Simulation summary

In2 Mg1 Sn6 in C2/m, No. 12 was studied in r2SCAN meta-GGA, where its mean atomic volume equals 33.2 A^3/atom.